| crystal | symmetry | system | method | result |
|---|---|---|---|---|
| Co<sub>3</sub>Ni<sub>4</sub>Cu<sub>3</sub> | P3m1 | under biaxial strain of -3% in the (0001) plane | EAM (force field) | energy difference ΔE with respect to the unstrained lattice 25.08 meV per atom; average in-plane stress (tensile positive) -12.79 GPa |
| InGaSeTe | R3m | - | PBE+D3(BJ) | G<sub>Hill</sub> 14.38 GPa; modulus of elasticity (Hill average) 36.57 GPa; C<sub>11</sub> 62.51 GPa; C<sub>12</sub> 17.89 GPa; C<sub>13</sub> 13.48 GPa; C<sub>33</sub> 35.47 GPa |